First-principles data

formula & space group & system & theory & remark & result \\
\hline
Ni3Be4B3 & P63mc & - & GGA-PBE & - & atomic volume 8.2 Å³ per atom \\
AuRhO2 & R-3m & - & r²SCAN+rVV10 & - & crystallographic density Dx 10.97 g/cm³; energy above the convex hull of competing phases 68 meV per atom; cohesive energy (E_coh) 4.52 eV per atom \\
Cu2HfTeS2 & C2/m & - & r²SCAN & - & first-stage gravimetric sulfur release capacity 4.3 % \\
BaPb2Cl6 & P31c & - & r²SCAN+rVV10 & - & crystallographic density Dx 5.32 g/cm³; energy above the convex hull of competing phases 8 meV per atom; cohesive energy (E_coh) 3.79 eV per atom \\
K2InCl3 & Cmmm & - & a fit to the RPA's screening (on r²SCAN's bands) & - & inverse range of the dielectric screening 1.25 Å⁻¹ \\
ScMn3FePt5 & I4_1md & - & r²SCAN & - & atomic volume 15.1 Å³ per atom \\
Tl3Hg2F7 & I4/mmm & - & r²SCAN & - & crystallographic density Dx 8.24 g/cm³; energy above the convex hull of competing phases 61 meV per atom; cohesive energy (E_coh) 2.82 eV per atom \\
Cr3NiB6 & Amm2 & - & r²SCAN & - & atomic volume 8.0 Å³ per atom \\
RbSnIBr2 & Pnma & - & r²SCAN+rVV10 & - & atomic volume 38.3 Å³ per atom \\
KAuSe2 & P4/mbm & - & HSEsol & - & calculated Eg^dir 1.97 eV; crystallographic density Dx 6.02 g/cm³; energy above the convex hull of competing phases -40 meV per atom \\
KIn3S4 & I422 & - & HSE & - & calculated Eg^dir 2.66 eV \\
AgSbTeSe & R3m & - & HSE06+D3 & - & E_form -0.17 eV per atom \\
Hf3Mn2 & I4/mmm & - & r²SCAN & - & maximum atomic magnetic moment μ_max 3.58 Bohr magnetons; magnetisation μ0M 0.00 T; abs((N_↑ − N_↓)/(N_↑ + N_↓)) at EF 0.0 %; energy by which FM order is favored over the best competing order -14 meV per magnetic atom \\
Ho5Tl3 & C2/m & spin-unpolarized & r²SCAN & - & crystallographic density Dx 10.51 g/cm³; electronic density of states at the Fermi level N(EF) 0.81 per eV per atom \\
Cs4CrSiP4 & I222 & - & r²SCAN+rVV10 & the magnetic order is undecided & magnetization M 0.20 Bohr magnetons per atom \\
CuTe2F & P2_1 & - & r²SCAN+rVV10 & - & magnetization M 0.00 Bohr magnetons per atom \\
LuBr3 & R-3 & gap: HSE06 & the Bethe-Salpeter equation (on r²SCAN's bands) & - & BSE-calculated electron–hole binding energy of the lowest-lying spin-singlet exciton 1.265 eV; energy of the first bright exciton relative to the lowest singlet exciton 216 meV; total oscillator strength of the lowest bright exciton 0.25 per nm³; first bright exciton's oscillator strength in its most strongly absorbed polarisation 0.4 per nm³; singlet–triplet energy gap ΔEST 74.2 meV \\
Fe2VO5 & C2/c & - & r²SCAN+U & - & crystallographic density Dx 4.10 g/cm³; energy above the convex hull of competing phases 50 meV per atom \\
Zr2TiSe2S4 & P-3m1 & - & r²SCAN+D4 & - & E_form -1.63 eV per atom \\
K2LaTa2O7 & I4/mmm & - & r²SCAN & - & atomic volume 14.5 Å³ per atom \\
Mn2Rh3Ge & P-3m1 & - & r²SCAN+rVV10 & - & maximum atomic magnetic moment μ_max 3.84 Bohr magnetons; magnetisation μ0M 1.29 T; abs((N_↑ − N_↓)/(N_↑ + N_↓)) at EF 54 %; energy by which FM order is favored over the best competing order 40 meV per magnetic atom \\
LaRh3Zn2 & P6/mmm & - & r²SCAN & - & E_form -0.59 eV per atom \\
Cs2HgSnPo4 & I-42m & - & a fit to the RPA's screening (on r²SCAN's bands) & - & inverse range of the dielectric screening 1.10 Å⁻¹ \\
LiFeVO4 & Cmcm & - & r²SCAN+U & - & calculated E_gap 2.00 eV \\